Computed values

[r2SCAN+rVV10] Ba₈NSe₃S₃ [R3̄m]: states at the Fermi level per eV per atom of its element (Ba 5d) = 0.16, states at the Fermi level per eV per atom of its element (N 2p) = 0.14, states at the Fermi level per eV per atom of its element (Se 4p) = 0.009, states at the Fermi level per eV per atom of its element (S 3p) = 0.006
[r2SCAN] full-Heusler Rh₂MnSb [Fm3̄m]: states at the Fermi level per eV per atom of its element (Rh 4d) = 0.80, states at the Fermi level per eV per atom of its element (Mn 3d) = 0.17, states at the Fermi level per eV per atom of its element (Sb 5s) = 0.083, states at the Fermi level per eV per atom of its element (Sb 5p) = 0.37
[r2SCAN] Ru5Al4Sn [P4/mmm]: states at the Fermi level per eV per atom of its element (Ru 4d) = 1.14, states at the Fermi level per eV per atom of its element (Al 3p) = 0.15, states at the Fermi level per eV per atom of its element (Sn 5s) = 0.009, states at the Fermi level per eV per atom of its element (Sn 5p) = 0.11
[r2SCAN] Y₂Au₄ZnIn [P4/mmm]: states at the Fermi level per eV per atom of its element (Y 4d) = 0.86, states at the Fermi level per eV per atom of its element (Au 5d) = 0.085, states at the Fermi level per eV per atom of its element (Zn 3d) = 0.006, states at the Fermi level per eV per atom of its element (In 5s) = 0.040, states at the Fermi level per eV per atom of its element (In 5p) = 0.52
[r2SCAN+rVV10] MnTaS₄ [Pmn2₁]: states at the Fermi level per eV per atom of its element (Mn 3d) = 0.26, states at the Fermi level per eV per atom of its element (Ta 5d) = 0.95, states at the Fermi level per eV per atom of its element (S 3p) = 0.13
[r2SCAN] Y₅S₆ [C2/m]: states at the Fermi level per eV per atom of its element (Y 4d) = 0.67, states at the Fermi level per eV per atom of its element (S 3p) = 0.071
[r2SCAN] CuAgAu₄Zn₂ [R3̄m]: states at the Fermi level per eV per atom of its element (Cu 3d) = 0.098, states at the Fermi level per eV per atom of its element (Ag 4d) = 0.048, states at the Fermi level per eV per atom of its element (Au 5d) = 0.061, states at the Fermi level per eV per atom of its element (Zn 3d) = 0.005
[r2SCAN+rVV10] K₂TlUTe₄ [P2/m]: states at the Fermi level per eV per atom of its element (Tl 6s) = 0.77, states at the Fermi level per eV per atom of its element (Tl 6p) = 0.018, states at the Fermi level per eV per atom of its element (U 6d) = 0.31, states at the Fermi level per eV per atom of its element (U 5f) = 0.85, states at the Fermi level per eV per atom of its element (Te 5s) = 0.005, states at the Fermi level per eV per atom of its element (Te 5p) = 0.47
[r2SCAN] Y₅ScAl₆ [Immm]: states at the Fermi level per eV per atom of its element (Y 4d) = 0.43, states at the Fermi level per eV per atom of its element (Sc 3d) = 0.48, states at the Fermi level per eV per atom of its element (Al 3p) = 0.14
[r2SCAN] Hf₂Rh₂Au [P4/mbm]: states at the Fermi level per eV per atom of its element (Hf 5d) = 0.90, states at the Fermi level per eV per atom of its element (Rh 4d) = 0.34, states at the Fermi level per eV per atom of its element (Au 5d) = 0.063
[r2SCAN] Ti₉GaAl₂ [P4/mmm]: states at the Fermi level per eV per atom of its element (Ti 3d) = 1.00, states at the Fermi level per eV per atom of its element (Ga 4s) = 0.014, states at the Fermi level per eV per atom of its element (Ga 4p) = 0.18, states at the Fermi level per eV per atom of its element (Al 3p) = 0.16
[r2SCAN] Co₃Ga₂Ge₂ [Immm]: states at the Fermi level per eV per atom of its element (Co 3d) = 0.59, states at the Fermi level per eV per atom of its element (Ga 4s) = 0.036, states at the Fermi level per eV per atom of its element (Ga 4p) = 0.14, states at the Fermi level per eV per atom of its element (Ge 4s) = 0.049, states at the Fermi level per eV per atom of its element (Ge 4p) = 0.16